First-principles data

Compound, Space group, expt., Theory, Refractive index, Refractive index anisotropy (Δn)
GeAs₂Te₄, R3̄m, -, "r²SCAN, of the electrons alone, at long wavelengths", 8.140, 1.893
H30Si14C6O25, P1, -, "r²SCAN, of the electrons alone, at long wavelengths", 1.359, 0.016
Ta₂SrO₆, P4/mmm, -, "r²SCAN, of the electrons alone", 2.171, 0.011
BaLi₄Te₃, P4/mmm, -, "r²SCAN, of the electrons alone, at long wavelengths", 2.316, 0.021
BaLa2Th2O8, R-3m, -, "r²SCAN, of the electrons alone", 2.089, 0.012
NiLiF₃, R3c, -, "PBE+U, of the electrons alone", 1.544, 0.007
hieratite (K₂SiF₆), -, "refractive index = 1.3391 (I1_1 type, at 589 nm)", "HSE06, of the electrons alone, at long wavelengths", 1.337, 0.000
alpha-AlNaO₂, R3̄m, AlNaO2 (Pna21): refractive index = 1.566 (at 589 nm), "r²SCAN, of the electrons alone", 1.669, 0.057
CmBO₃, Pnma, -, "PBE+U, of the electrons alone, at long wavelengths", 1.980, 0.108
CoBC₄N₄, C2/c, -, "r²SCAN, of the electrons alone, at long wavelengths", 3.010, 2.330
MoTaBa₂O₆, Fm3̄m, -, "PBE+U, of the electrons alone, at long wavelengths", 2.328, 0.000
BeB₂O₄, Cc, -, "HSE06, of the electrons alone, at long wavelengths", 1.699, 0.006
HfMoO₇Te, P3, -, "r²SCAN, of the electrons alone", 1.816, 0.122
TaI3Br2, P63/mmc, -, "r²SCAN, of the electrons alone, at long wavelengths", 1.990, 0.037
trigonal YOF, -, YOF (orthorhombic): refractive index = 1.76 (at 589 nm), "HSE06+D3, of the electrons alone, at long wavelengths", 1.763, 0.057
CuLu₂TlS₄, Cmcm, -, "r²SCAN, of the electrons alone, at long wavelengths", 2.690, 0.075
Hf₂SrRaO₆, Pmma, -, "r²SCAN, of the electrons alone, at long wavelengths", 2.061, 0.009
HfSrO₃, Pnma, -, "r²SCAN, of the electrons alone, at long wavelengths", 2.020, 0.009
InLiS₂, Pm, "InLiS2 (Pna21): refractive index = 2.0666 (single crystal, at 10000 nm, middle principal value, as-grown)", "r²SCAN, of the electrons alone, at long wavelengths", 2.166, 0.079
LuGdO₃, R3c, -, "PBEsol, of the electrons alone", 2.139, 0.064
Cu₃NaS₂, C2/m, -, "r²SCAN, of the electrons alone, at long wavelengths", 2.838, 0.578